{"formula": "4-layer GaS with AbbA CaaC AccA CaaC stacking", "case": "sites lettered from the bottom, anions in capitals", "xc": "rev-vdW-DF2 with spin-orbit coupling", "remark": "not checked against measurements", "valence band edge vs. the vacuum level above the top surface (at 0.07 of the way along Γ→K) [eV]": -5.928, "VBM weight on layer 1 from the bottom [%]": 16, "VBM weight on layer 2 from the bottom [%]": 37, "VBM weight on layer 3 from the bottom [%]": 34, "VBM weight on layer 4 from the bottom [%]": 13, "conduction band minimum at Γ relative to the top vacuum level [eV]": -4.167}
{"formula": "5-layer MoSe2 in AbA BcB CaC BcB CaC stacking", "case": "sites lettered from the bottom, anions in capitals", "xc": "DFT (LDA)", "remark": "not checked against measurements", "vacuum-aligned VBM (upper-side vacuum) [eV]": -5.215, "E_CBM w.r.t. the vacuum above the top surface [eV]": -4.401}
{"formula": "a bilayer of GaSe-type GaInS2 (S-Ga-In-S from the bottom) on GaSe in AbbA CbbC stacking", "case": "sites lettered from the bottom, anions in capitals, strained to a common lattice", "xc": "DFT (LDA)", "remark": "not checked against measurements", "vacuum-aligned VBM (upper-side vacuum) [eV]": -6.147, "E_CBM w.r.t. the vacuum above the top surface [eV]": -4.758}
{"formula": "ordered monolayer of NbOI2-type TaOClBr with alternating Cl and Br bridges whose metals pair up across Cl", "case": "relaxed from a polar start", "xc": "DFT (r2SCAN)", "remark": "not checked against measurements; it has no polar well; another form is lower than the polar one", "vacuum-aligned VBM (upper-side vacuum) [eV]": -5.909, "E_CBM w.r.t. the vacuum above the top surface [eV]": -4.731}